Computed values

formula	symmetry	theory	result
VFeRuGe	F-43m, cubic	r2SCAN	free-carrier plasma energy without interband screening 2.46 eV; lowest plasmon frequency 21.02 eV; solar absorptance of an opaque sample 43 %; daylight transmission at 10 nm thickness 17 %; mean imaginary dielectric constant ε₂ due to interband transitions at wavelengths of 800 to 2500 nm 40
LaAlUO6	P-31c, trigonal	r2SCAN	me* (∥ ab) 42 m₀; electron effective mass along [001] 35 m₀